Calculated properties

[r2SCAN on HSE06 geometries] HfZrO4 [Pc], Si on Hf's site, polar orthorhombic phase, Hf and Zr in alternate (001) planes, charge +1, spin 1/2, about C1 symmetry, nucleus: Hf with 7 O at 2.04 to 2.22 Å, 2.04 Å from the atom with the most spin (remark: the isotropic part lacks core polarization): isotropic ¹⁷⁷Hf hyperfine coupling a = -25.8 MHz, axial ¹⁷⁷Hf hyperfine coupling b (A∥ = a + 2b) = 0.58 MHz
[B3LYP-D4/C-PCM] first transition state in the aqueous cleavage of the Si-Ge bond of Si(OSiH3)2(GeH3)-GeH3 (a cluster model of SiGe under its native oxide) by F⁻, 3 further explicit waters, etchant at 1 mol/L, associative path; at this point: Si-F forms: Si-Ge distance (bond to the leaving group) = 2.387 Å, magnitude of the imaginary frequency = 58 cm-1, Si-F distance (forming bond) = 2.176 Å, angle between the forming bond and the bond to the leaving group = 80 degrees